Simulation summary

formula; case; functional; remark; min. Co-Co bond distance [angstrom]; maximum Co–Co bond length [angstrom]; interatomic distance of the Co-Cl bond (substrate to adsorbate) [angstrom]
adsorbate-free Co (0001) facet; "surface Co atom (bonded to 9 Co, and to Cl of the adsorbate; 0.1 Å above the adsorbate-free surface's top heavy atom; one of 5 alike) beside the adsorbed product of the step TiCl4 → TiCl3* + Cl*, adsorption density 1.19 nm⁻²"; r²SCAN+rVV10; the product may have lower forms; 2.44; 2.51; 2.58